First-principles data

OH-terminated amorphous Al2O3 (7.2 OH nm⁻²), reaction C4H12NOSi* + H2O → C4H13NOSi + OH* at a full inhibitor layer of bis(dimethylamino)dimethylsilane (bound by SiMe2(NMe2)2 + H* → SiC4H12N* + C2H7N; 1.8 per nm²), A = 1.11 nm² per cell | r²SCAN+rVV10 (remark: one patch of a glass that a learned potential made; the slab has a lower form) | Bader charge of the reacting Al atom at the transition state: 2.60 e | Bader charge of the reacting H atom at the transition state: 0.63 e